First-principles data

[r2SCAN+rVV10] Ba3PtBi3 in C2/m: average volume per atom = 35.9 A^3/atom